- half-Heusler TiPtGe, (001) in-plane biaxial strain of +0.8%: DFT (PBEsol) average volume per atom 17.4 A^3/atom
- Rb2Cs2PI (space group R-3m): DFT-LDA average volume per atom 49.5 A^3/atom
- Ti3AlC2 (space group P63/mmc): revPBE average volume per atom 13.0 A^3/atom
- B20 cobalt monosilicide (space group P2_13), under 6 GPa pressure: GFN1-xTB (tight binding) average volume per atom 11.2 A^3/atom